First-principles data

a shorted capacitor of polar (Pca21) Hf0.5Zr0.5O2 (001) between Si-ended CoSi2(001) electrodes, 8 cation planes thick, ordered alloy, fluorite-type CoSi2 strained to fit the film, abrupt single-domain model, polarization counted from cubic fluorite, with 1/2 F added for each outermost cation at its top interface, polarized away from the top interface / PBEsol on r²SCAN+rVV10 geometries (remark: the same calculation in HSE06 missed its lab check; the electrode is strained by up to 5.1%; an electrode reconstructed) / electron barrier (interface that the polarization points away from) 1.28 eV / electron barrier (interface that the polarization points toward) 1.33 eV / hole barrier (interface that the polarization points away from) 2.73 eV / hole barrier (interface that the polarization points toward) 2.69 eV
tetragonal-phase (P4mm) PbZr0.5Ti0.5O3(001) with LaO-terminated LaNiO3(001) top and bottom contacts shorted together, 17 cation layers thick, (Zr,Ti)O2-terminated, ordered alloy, cubic perovskite LaNiO3 electrodes strained to the film, abrupt single-domain model / PBEsol with a finer k-mesh on r²SCAN+rVV10 geometries (remark: the same calculation in HSE06 missed its lab check; the electrode is strained by up to 5.1%; sensitive to spin; carriers spilled into the film in r2SCAN+rVV10, so barriers and fields reflect a pinned band edge, not the interface) / electron barrier (interface that the polarization points away from) 1.57 eV / electron barrier (interface that the polarization points toward) -0.07 eV / hole barrier (interface that the polarization points away from) 0.85 eV / hole barrier (interface that the polarization points toward) 2.50 eV
a shorted capacitor of polar (Pca21) Hf0.5Zr0.5O2 (111) between Pt(111) electrodes, 6 cation planes thick, ordered alloy, fcc Pt strained to fit the film, abrupt single-domain model, polarization counted from cubic fluorite, with 1/2 O removed and 1/2 N added for each outermost cation at its top interface, polarized away from the top interface / RPBE on r²SCAN+rVV10 geometries (remark: the same calculation in HSE06 missed its lab check) / electron barrier (interface that the polarization points away from) 1.84 eV / electron barrier (interface that the polarization points toward) 2.08 eV / hole barrier (interface that the polarization points away from) 2.30 eV / hole barrier (interface that the polarization points toward) 2.06 eV
orthorhombic (Pca2_1) ZrO2(001) ferroelectric capacitor with Mo-terminated MoN(0001) electrodes at zero bias, 8 cation layers, mismatch taken up by straining the NiAs-type MoN, abrupt interfaces, no domain walls, P = 0 taken at cubic fluorite / TASK on r²SCAN+rVV10 geometries (remark: the same calculation in HSE06 missed its lab check; the electrode is strained by up to 7.6%) / electron barrier (interface that the polarization points away from) 1.41 eV / electron barrier (interface that the polarization points toward) 2.38 eV / hole barrier (interface that the polarization points away from) 3.71 eV / hole barrier (interface that the polarization points toward) 2.73 eV